Computed values

formula  symmetry  case  theory  remark  result
MFM capacitor at V = 0 (film: Pca21 Hf0.5Zr0.5O2 (001), both electrodes: V (110))  -  8 cation planes thick, ordered alloy, bcc V strained to fit the film, abrupt single-domain model, polarization counted from cubic fluorite, polarized from bottom to top, with one O moved from the film's outermost layer into the electrode at the bottom interface, one per 79 Å², neutral cell, planes counted from the interface that the polarization points away from  r2SCAN+rVV10  not checked against measurements  density of states at the Fermi level in cation plane 1 0.17 per eV per cation; density of states at the Fermi level in cation plane 2 0.011 per eV per cation; density of states at the Fermi level in cation plane 3 0.0010 per eV per cation; density of states at the Fermi level in cation plane 4 0.00016 per eV per cation; density of states at the Fermi level in cation plane 5 0.00047 per eV per cation; density of states at the Fermi level in cation plane 6 0.0045 per eV per cation
reaction Rh(hfac)(CO)2* → Rh(CO)2* + hfac* on Rh(111) precovered with 5.7 NH per nm²  -  1.57 nm² cell, hfac: hexafluoroacetylacetonate  optB88-vdW//rev-vdW-DF2  the same calculation in rev-vdW-DF2 missed its lab check on clean surfaces' barriers; the barrier may be too high, as the path starts above the reactants' lowest state  activation barrier from the adsorbed reactant 2.51 eV; energy of the transition state relative to the gas-phase reactant -0.43 eV; energy of the transition state less that on the clean surface, both relative to the gas 2.09 eV
O at an interstitial site in amorphous In-Ga-Zn oxide (In:Ga:Zn = 3:2:1 at. ratio)  -  where the defect of charge 0 is a peroxide species, first O coordinated to Ga at 1.88 Å and In at 2.26 Å, second to In at 2.10 and 2.24 Å  HISS  a learned potential made the glass; not checked against measurements, and a related check on crystals missed; a single hole may be bound too weakly; one site in one model  transition level below conduction band (0/-1) 0.28 eV; transition level below conduction band (-1/-2) 2.19 eV; transition level above valence band (0/-1) 3.10 eV; transition level above valence band (-1/-2) 1.19 eV
the reaction cyclo[CH2CH2CH2CH2CH2CH2]* → cyclo[CH2CH2CH2CH2CH2CH]* + H* on Al/Ru-terminated RuAl(110)  -  -  rev-vdW-DF2  not checked against measurements  reaction energy (each species adsorbed separately) 0.11 eV
interstitial oxygen near the interface between amorphous La2O3 and the underlying amorphous SiO2  -  d = 5.3 Å from interface 1 (a-La2O3 side), La_3O_1 neighbour shell at q = +2, La_4 at q = -2, E_F = E_V of a-La2O3, O2 molecule reservoir  HSE06  one site in one model; includes a wider rearrangement of the stack; the defect moves or rebonds away from this site; not checked against measurements  formation energy (charge -2) 2.96 eV
amorphous In-Ga-Zn oxide (In:Ga:Zn = 2:1:1)  -  O atom (bonded to 3 In and 1 Ga; 3.45 Å from the defect) at an O vacancy with one H 2.6 Å away (charge -1; as H on metal; the missing O was bonded to 2 In and 2 Zn; the metals nearest to the vacant site are Zn at 1.6 Å, In at 1.9 Å, In at 2.1 Å, Zn at 2.5 Å and Zn at 3.5 Å)  HSE06 on r2SCAN geometries  such values missed their lab check; a learned potential made the glass; metals trap two of the electrons, and in HSE06 such forms are almost never as stable as charge +1  quadrupole coupling C_Q of ¹⁷O -3.90 MHz
Pd_Si in C54-TiSi2(131) (Si/Ti termination, site depth 0.5 Å)  -  lattice parameters a < b < c  RPBE on rescaled rev-vdW-DF2 geometries  the same calculation in rev-vdW-DF2 missed its lab check on pure metals  substitution energy (Pd taken from solid Pd, Si returned to solid Si) -0.22 eV; segregation energy (from the like site 4.6 Å deep, negative if this site is favored) -1.32 eV
cubic GaP (gallium monophosphide)  F-43m  Zn_Ga at the P-core Lomer edge dislocation, Burgers vector 1/2⟨110⟩, line along ⟨110⟩, glide plane (001), core structure: 5/7 ring, one defect per 15.4 Å of line  r²SCAN  the crystal between the cell's cores is strongly sheared  distance from Zn to its nearest atom (at the core, charge -1) 2.40 Å; Löwdin charge of Zn (at the core, charge -1) 1.24 e; distance of its best site from the core's centre (charge -1) 3.5 Å; excess Voronoi volume of its best site in the clean core (charge -1) 18.0 %